| compound | symmetry | system | method | remark | result |
|---|---|---|---|---|---|
| 4H-SiC | - | (Fᵢ–Sc_Si) defect complex, 4H polytype, charge -1, spin 1/2, on the quasi-cubic site of Si, about C1 symmetry, nucleus: Si with 4 C at 1.81 to 1.88 Å, 1.81 Å from the atom with the most spin | DD-PBE0 on HSE06 geometries | this charge is never the stable one | local spin population from Voronoi analysis 0.009 electrons |
| Mo | Im3̄m, no. 229 | freestanding [100]-oriented nanowire, 1.95 nm in diameter,, 60 atoms per repeat | RPBE on rescaled r²SCAN geometries | this method missed its lab check on elements' work functions | electron work function 3.98 eV |
| neutral In–N bond hydrolysis in InCl₂(H₂O)–NHIn(OH)₂(H₂O) (InN cluster model) in water | - | 3 further explicit waters, in pure water, hydrolysis | r²SCAN-D4/SMD//B3LYP-D4 | this method missed its lab check; includes the metal's uptake of water; the metal may hold too few waters; forms with a further bridge, which can be much lower, were left out | G(reactant complex) − G(separated reactants) at 25 °C -42.7 kJ/mol; Gibbs energy of the transition state relative to the separated reactants (In-N breaks and 2 H transfers, 25 °C) 16.8 kJ/mol; Gibbs free energy of the product complex relative to the separated reactants at 25 °C -65.4 kJ/mol |
| ZnTe (space group F-43m) doped with 2.8×10²⁰ cm⁻³ As occupying 1.56% of the Te sublattice | - | periodic array of neutral dopants, at the undoped r2SCAN+rVV10 lattice, no spin-orbit coupling | LAK on r²SCAN geometries | the same calculation in HSE06 missed its lab check | theoretical band gap change of the undoped host at the same hole concentration in a jellium background 0.001 eV; optical gap widening in a charged cell of the undoped host with as many holes and a uniform negative background 0.193 eV; optical mass of the pristine host at the same hole density with compensating jellium 0.518 m_0; unscreened plasmon energy of the undoped host at matched hole density in a homogeneous neutralizing background 0.860 eV |
| diamond cubic Si | - | (Te_Si–Al_Si) defect complex, charge 0, spin 1/2, about C3v symmetry, nucleus: Si with 4 Si at 2.35 to 2.36 Å, 5.76 Å from the atom with the most spin, mean of 6 alike | HSE06 | the cell is far too small for this state | local spin population from Voronoi analysis 0.007 electrons; spin-up minus spin-down s occupation in the atom's PAW sphere 0.002 electrons; Np↑ − Np↓ in the atom's PAW sphere 0.001 electrons |
| amorphous In-Ga-Zn-O (In:Ga:Zn = 3:1:2) | - | In atom (with a share of the trapped electrons; neighbours O at 2.16, 2.21, 2.25 and 2.43 Å; nearest metal Ga at 2.73 Å; 2.66 Å from the defect) at interstitial H (charge -1; as a hydroxyl; nearest metals Ga at 2.6 Å, In at 2.7 Å, In at 2.7 Å, Zn at 2.8 Å and Zn at 2.8 Å) | HSE06 ΔSCF on r²SCAN geometries | not checked against measurements; a learned potential made the glass; metals trap two of the electrons, and in HSE06 such forms are almost never as stable as charge +1; includes a lasting rearrangement of the glass; without the cell's charged background, about 0.2 eV higher per unit of positive charge | In 3d chemical shift in binding energy, referenced to the average of all In sites in the defect-free film -0.08 eV |
| bare Ag(111) | - | ordered monolayer of the phosphonic acid C12H24F3O3P (R-PO(OH)2 → RPO3H* + ½ H2, R = 12,12,12-trifluorododecyl), 3.47 molecules per nm², 1 per cell | rev-vdW-DF2 | - | number of tail bonds in the gauche conformation 0 per cell; mean number of adsorbate–substrate bonds 3 per molecule; mean bond length between adsorbate O and surface Ag 2.38 Å |
| alpha-quartz SiO₂ | P3₂21, no. 154 | (Hᵢ–Ge_Si) defect complex, net spin 0 μB at charge +1 and 1 μB at charge 0 | r2SCAN | it has rearranged away from the named sites; one charge is never the lowest (negative U); this method missed its lab check | (+/0) donor level above the valence band 3.96 eV; (+/0) donor level below the conduction band 2.64 eV |
| Si(OH)₃-NHSiH₃ + HF reaction in water (Si–N bond breaking, silicon nitride cluster model) | - | no further explicit waters, etchant at 1 mol/L, associative path | DLPNO-CCSD(T)/CBS//B3LYP-D4 plus ωB97M-V/SMD solvation | this method missed its lab check; ωB97M-V's Si-N barriers are far below those from measured etch rates | Gibbs energy of activation at 25 °C taken as the largest increase from the reactants or any preceding minimum 60.3 kJ/mol; log10 of the pseudo-first-order Eyring rate constant per bond in s⁻¹ at 25 °C and 1 mol/L etchant 2.2 |
| CH2OH adsorbed on Ir(211) precovered with 1.6 (Cp) per nm² | - | 1.82 nm² cell | r²SCAN+rVV10//rev-vdW-DF2 | the same calculation in rev-vdW-DF2 missed its lab check on clean surfaces | formation energy relative to CH₄(g), H₂O(g) and H₂(g) 0.33 eV |
| a-InGaZnO₄ at a low density of 5.53 g/cm³ | - | hydroxyl's O at interstitial H (charge +1) | r²SCAN with half a core hole | such values missed their lab check; a learned potential made the glass; some sites aren't minima in HSE06; some sites include a lasting rearrangement of the glass | spectral centroid Ec of the O K-edge absorption over 528–548 eV at 1 eV broadening, calibrated using the measured ZnO peak and averaged over the 4 sites with 1 In + 1 Ga coordination 540.18 eV; O K-edge XAS centroid (528–548 eV, 1 eV broadening, calibrated to the measured ZnO peak, averaged over the 3 O sites bonded to 1 In, 1 Ga and 1 Zn) 540.27 eV; chemical shift of the O K-edge NEXAFS onset from the same atom's defect-free value, mean across 37 sites 2.02 eV; shift in the O K-edge onset energy relative to the same atom in the defect-free structure, lowest value among 37 sites 1.21 eV; O K-edge absorption onset shift relative to the same atom without the defect, maximum over 37 sites 2.93 eV; standard deviation (1σ) of the O K-edge absorption onset shift over 37 sites 0.41 eV |
| 2H-stacked MoS₂ (P63/mmc) in which carbon substitutes for 2.08% of the sulfur atoms (impurity density 7.7×10²⁰ cm⁻³) | - | bulk layered crystal, periodic array of neutral dopants, at the undoped r2SCAN+rVV10 lattice, site symmetry 3m | r²SCAN+rVV10 | not checked against measurements | mean C nearest-neighbour bond length 2.018 Å; displacement Δr of C relative to the host lattice site 0.69 Å; mean bond distance between the atom to be replaced and its first neighbours in the perfect host crystal 2.405 Å |